Cu3PS2Se2 in No. 31, Se-site I (site 1 of 2), 1 out of 8
functional: PBEsol
total magnetic moment per cell: 0.931 μB
maximum spin magnetic moment on a single atom: 0.148 μB

Zr3Si5C8 in P3m1, As substituting for C (site 5 of 8), 1 in 24
functional: PBEsol
total magnetic moment per cell: 0.948 μB
maximum spin magnetic moment on a single atom: 0.108 μB

Ba3Fe2O5Br2 in No. 199, O-site N (4-fold site), 1 out of 10
functional: PBEsol+SOC
remark: not the ground state
total magnetic moment per cell: 14.98 μB
maximum spin magnetic moment on a single atom: 3.709 μB
maximum absolute site-resolved orbital moment m_orb: 0.038 μB

TlCr5S8 in C2/m, neutral S vacancy (site 1 of 4), 28-atom cell
functional: r2SCAN
remark: not the ground state
total magnetic moment per cell: 32 μB
maximum spin magnetic moment on a single atom: 3.216 μB